DFT results

Q: What does r²SCAN give for In2Al9GeAs2Sb10 (P3m1) (middle impurity pair)?
A: The lattice constant a is 8.757 Å, the lattice constant c is 21.31 Å and the shortest distance between the two Ge atoms is 6.194 Å.

Q: What does HSE06 give for the (10-10) surface of MgY4Zn2Al (R-3m) (7.3 Å film) (remark: doubtful: it includes the strain energy of another functional's geometry)?
A: The surface energy is 1.23 J/m².

Task: estimate the HSE06 result for Ga substituting for Sn (site 1 of 3) in Sn3Si5Ge8 (Pm) (1 in 6).
Answer: calculated widest gap near the Fermi level 0.260 eV and calculated gap between filled and empty levels 0.000 eV

Q: What does HSE06 give for an In-for-Au substitution in PdAuO2 (P63/mmc) (1 in every 8 substituted) (remark: doubtful: the cells may differ in a second way, such as a distortion that only some of them made, so their differences needn't come from the stated change)?
A: The density of states within about 0.4 eV of the Fermi level is 0.316 states/eV per atom.

Q: What does MACE-MPA-0 (machine-learned potential) give for InGa3Al2N6 (Pmm2)?
A: The formation energy is -0.72 eV per atom.

Q: What does SOGGA give for a (100) slab of Pt2CuAl (I4/mmm) (8.0 Å thick film)?
A: The calculated band gap is 0.00 eV.

Task: estimate the SCAN result for a neutral Ge vacancy (site 2 of 2) in YGe2TaO8 (I-4m2) (36-atom cell, from the pure elements) (remark: doubtful: it includes the strain energy of another functional's geometry).
Answer: formation energy 7.31 eV

Task: estimate the PET-MAD-S 1.6 (machine-learned potential) result for La substituting for Ba in BaSr (P63/mmc) (1 in 18).
Answer: substitution energy 0.64 eV

Q: What does PBEsol give for ordered CsCdBr2.5Cl0.5 (I4/mmm)?
A: The bulk modulus is 31 GPa.

Q: What does r²SCAN+rVV10 give for Se substituting for In in Bi2Te3-type In2Te3 (R-3m) (1 in 14)?
A: The density of states within about 0.4 eV of the Fermi level is 0.232 states/eV per atom.

Q: What does r²SCAN give for the (010) surface of Zr4BTe4 (C2/m) (3.7 Å film) (remark: doubtful: it includes the strain energy of another functional's geometry)?
A: The surface energy is 0.89 J/m².

Q: What does LDA give for a (11-20) slab of NiTeS2 (R-3m) (6.8 Å thick film)?
A: The work function is 5.45 eV.

Task: estimate the r²SCAN result for the (10-10) surface of ScNi2Sb (P63/mmc) (10.9 Å film).
Answer: mean distance to the nearest neighbour 2.497 Å, distance between the film's outermost nuclei 9.215 Å and shortest distance between two atoms 2.347 Å

Q: What does r²SCAN give for Pd5AgZn4 (P4/mmm)?
A: The formation energy is -0.52 eV per atom.

Task: estimate the optB88-vdW result for Sn2Si6C5Ge3 (Pm).
Answer: density of states within about 0.4 eV of the Fermi level 0.162 states/eV per atom

Q: What does PBEsol give for a (11-20) slab of HgAsP (R3m) (3.5 Å thick film)?
A: The surface energy is 0.45 J/m².

Q: What does HISS give for a (010) slab of GdSeO3Cl (Pnma) (3.5 Å thick film)?
A: The largest spin moment on one atom is 6.907 μB.

Q: What does PET-OMAD-S (machine-learned potential) give for a (100) slab of Au2CuIn (I4/mmm) (8.3 Å thick film)?
A: The surface energy is 0.97 J/m².

Q: What does PBEsol give for KRbAsOF5 (Imm2)?
A: The transverse speed of sound in a polycrystal is 1.552 km/s and the elastic Debye temperature is 202.7 K.

Experiment gives undoped AgAlS2 (chalcopyrite, I-42d) a band gap of 3.13 eV.
Q: What does HSE06 give for an In-for-Ag substitution in chalcopyrite silver aluminium sulfide (1 in every 8 substituted) (remark: doubtful)?
A: The calculated widest gap near the Fermi level is 1.126 eV.

Q: What does PET-MAD-S 1.6 (machine-learned potential) give for IrSbTe (P213)?
A: The volume is 22.5 Å³ per atom.

Task: estimate the r²SCAN result for Be substituting for Si (site 1 of 2) in FeSi2 (Cmce) (3.12% Be).
Answer: lattice constant a 9.803 Å, lattice constant b 7.705 Å, lattice constant c 7.742 Å, mean distance from the doped site to its 9 nearest neighbours 2.405 Å and change in volume per atom -0.290 %

Q: What does PBEsol+D3 give for an Al-for-Zn substitution (site 3 of 6) in Zn6SeTe5 (Cm) (1 in every 18 substituted) (remark: doubtful: it includes the strain energy of another functional's geometry)?
A: The substitution energy is 0.66 eV.

Task: estimate the rVV10 result for TiNbSi4 (C2/m).
Answer: calculated band gap 0.00 eV

Task: estimate the HSE06 result for a (11-20) slab of Al2BP2As (P3m1) (9.2 Å thick film).
Answer: calculated band gap 1.19 eV

Task: estimate the r²SCAN+D3(BJ) result for a neutral O vacancy (site 1 of 3) in Na3InP2O8 (C2/m) (42-atom simulation cell, with respect to the elemental phases) (remark: doubtful: it includes the strain energy of another functional's geometry).
Answer: formation energy 4.87 eV

Task: estimate the LDA result for a (100) slab of Ag2ZnIn (I4/mmm) (6.2 Å thick film).
Answer: work function 4.54 eV

Task: estimate the HSE06 result for Al substituting for Zn in Ti3Zn2O (P4132) (1 in 8).
Answer: density of states within about 0.4 eV of the Fermi level 0.600 states/eV per atom

Q: What does HSE06+D3(BJ) give for a neutral vanadium vacancy (next to 2 S and 4 Se) in MoVS3Se (Pmm2) (24-atom simulation cell, with respect to the elemental phases) (remark: doubtful: it includes the strain energy of another functional's geometry)?
A: The formation energy is 5.80 eV.

Q: What does rev-vdW-DF2 give for ordered In0.75Ga0.25Te0.625Se0.125S0.25 (Cm)?
A: The density is 5.287 g/cm³, the mean distance to the nearest neighbour is 2.689 Å, the lattice constant a is 34.02 Å, the lattice constant b is 4.152 Å, the lattice constant c is 7.174 Å and the β of the conventional cell is 94.08 °.

Q: What does PET-OMat-S (machine-learned potential) give for BaNiCu2 (R-3m)?
A: The shear modulus (Hill average) is 19.58 GPa, the Young's modulus (Hill average) is 52.37 GPa, the elastic constant C11 is 119.2 GPa, the elastic constant C12 is 47.83 GPa, the elastic constant C13 is 23.06 GPa and the elastic constant C33 is 76.32 GPa.

Q: What does r²SCAN give for a (110) slab of half-Heusler YbPdBi (11.7 Å thick film)?
A: The calculated band gap is 0.00 eV.